| Compound | Symmetry | Case | Functional | Remark | Result |
|---|---|---|---|---|---|
| CuRh5(110) surface | C2/m | 10.2 Å slab | vdW-DF3-opt2 | - | density of states within about 0.2 eV of the Fermi energy 1.738 states/eV per atom |
| InIrSc2O8 | Cmmm | neutral vacancy on the O sublattice (next to 1 In, 1 Ir and 1 Sc), simulation box of 24 atoms | r2SCAN meta-GGA | - | avg. 1NN radial relaxation around the defect (+ outward, − inward) 0.212 angstrom; maximum atomic displacement in the host lattice 0.295 angstrom |
| ordered Hf0.8Ti0.2C(100) surface | I4/m | 7.2 Å slab | DFT (PBEsol) | - | work function 3.6 eV |
| Fr2Cs2CuBr3 | Cmmm | - | DFT (PBEsol) | - | ΔE_f -1.2 eV/atom |
| Ta3Pd | Pm-3n | neutral Pd-on-Ta antisite, 32-atom cell | vdW-DF-cx | - | density of states within about 0.4 eV of the Fermi energy 0.917 states/eV per atom |
| Ga3PtNb2(10-10) surface | P63/mmc | 4.5 Å slab | DFT (PBEsol) | - | surface energy σ 1.9 J/m2 |
| Cu9NiPt2 | P-3m1 | - | EV93 | - | density of states within about 0.4 eV of the Fermi energy 0.584 states/eV per atom |
| BiPd3(100) surface | Pmma | 7.0 Å slab | HSE12 | - | computed VBM–CBM gap 0.0 eV |
| Al3Ga4P7 | R3 | - | vdW-DF2 | - | computed widest DOS gap near the Fermi level E_F 1.633 eV; computed occupied-unoccupied gap 1.633 eV |
| ZnCdMgS3 | Cm | - | SevenNet-0 (machine-learned potential) | - | ΔE_f -0.9 eV/atom |
| Zn4O3S(100) surface | I-42m | 11.9 Å slab | HSE06 hybrid DFT | - | computed E_g^dir 1.161 eV |
| In2S | R-3m | neutral In interstitial, 24-atom cell, In-rich | DFT (PBEsol) | - | defect formation energy 0.8 eV |
| VSe2H | - | neutral vacancy on the Se sublattice in a sheet, 48-atom simulation cell, with respect to the elemental phases | DFT-LDA | doubtful: it includes the strain energy of another functional's geometry | defect formation energy 2.1 eV |
| Ga2Co2Y | Cmme | - | r²SCAN+SOC | - | density of states within about 0.4 eV of the Fermi energy 0.668 states/eV per atom |
| CdTlSb(010) surface | Pnma | 4.9 Å slab | DFT (PBEsol) | - | computed E_g^dir 0.605 eV |
| Nb6CN5 | P-6m2 | Bi atom occupying a Nb lattice site (site 1 of 3), 1 of 24 replaced | r2SCAN meta-GGA | - | cell length a 2.981 angstrom; c lattice constant 17.38 angstrom; average distance from the impurity site to the 6 nearest atoms 2.460 angstrom; volumetric strain based on volume per atom 1.731 % |
| Ga9ZrSc2 | P4/mmm | neutral O interstitial, simulation box of 24 atoms | HSE06 hybrid DFT | - | density of states within about 0.4 eV of the Fermi energy 0.319 states/eV per atom |
| ZnIrMg | C2/m | neutral Zn antisite on the Mg site, simulation box of 36 atoms | HSEsol | - | density of states within about 0.4 eV of the Fermi energy 0.400 states/eV per atom |
| Al4GaAg3La2 | P-4m2 | Ge atom occupying a Ga lattice site, 1 of 4 replaced | r²SCAN+SOC | doubtful: it includes the strain energy of another functional's geometry | substitution energy 0.1 eV |
| Zr4C3Si | P63/mmc | neutral H interstitial, simulation box of 64 atoms | r2SCAN meta-GGA | - | maximum atomic displacement in the host lattice 0.277 angstrom |
| Pt2Rh7(10-10) surface | P-31m | 8.1 Å slab | r2SCAN meta-GGA | - | density of states within about 0.2 eV of the Fermi energy 1.730 states/eV per atom |
| SrTa2O6 | P4/mmm | neutral Sr interstitial, 36-atom cell, from the pure elements | MACE-MPA-0 (machine-learned potential) | - | defect formation energy -3.1 eV |
| CoMg15 | P-6m2 | - | r²SCAN+rVV10 | doubtful: the run may have ended in a false, metastable or unconverged electronic or spin state | density of states within about 0.4 eV of the Fermi energy 0.405 states/eV per atom; spin polarization ratio near the Fermi energy -19.60 %; maximum site-projected spin moment 1.826 μB |
| Zr2Hf6CN7 | Pmmm | P atom occupying a N lattice site (site 5 of 5), 1 of 14 replaced | TASK | - | density of states within about 0.4 eV of the Fermi energy 0.258 states/eV per atom |
| PtSeTe | P3m1 | Fe atom occupying a Pt lattice site (site 2 of 4), 25% Fe substitution | r2SCAN meta-GGA | - | density of states within about 0.4 eV of the Fermi energy 0.449 states/eV per atom; spin polarization ratio near the Fermi energy -11.20 %; total magnetization of the cell 3.894 μB; maximum site-projected spin moment 3.414 μB |
| NbK2Cl2Br4(001) surface | C2/m | 17.7 Å slab | DFT (PBEsol) | - | density of states within about 0.2 eV of the Fermi energy 1.026 states/eV per atom |
| Ba2Ir3O9 | I23 | N substituting for O (site 1 of 2), 1 in 18 | optPBE-vdW | - | density of states within about 0.4 eV of the Fermi energy 0.566 states/eV per atom |
| Sn2AuPdLa(010) surface | P21/m | 9.2 Å slab | HSE06 hybrid DFT | - | density of states within about 0.2 eV of the Fermi energy 0.441 states/eV per atom |
| MgScNiCu | F-43m | Hf substituting for Sc, 1 in 8 | DFT-LDA | doubtful: it includes the strain energy of another functional's geometry | substitution energy -0.1 eV |
| WV2SiGe5 | P1 | - | r2SCAN meta-GGA | - | ΔE_f -0.1 eV/atom |
| Ge2AlTaO6 | R3 | - | mTASK | - | computed VBM–CBM gap 3.1 eV |
| CoFe3 | I4/mmm | neutral Co antisite on the Fe site (site 3 of 3), 32-site supercell, μ_Fe at the Fe-rich limit | DFT (PBEsol) | - | defect formation energy -0.1 eV |